Computed values

At the B2GP-PLYP-D3(BJ)//ωB97X-D3(BJ) level, the gas-phase dissociative electron attachment e⁻ + Sn(CH2SiMe3)Cl3 → SnCl3⁻ + CH2SiMe3 (remark: not checked against measurements) shows a thermodynamic energy threshold E_thr at 0 K of -1.09 eV.

According to r²SCAN-D4//ωB97X-D3(BJ), the electron-induced loss of a singly charged hydrogen cation from gas-phase ZrHCl₃ leaving neutral ZrCl₃ and 2 free electrons (remark: not checked against measurements) has a thermodynamic energy threshold E_thr at 0 K of 16.45 eV.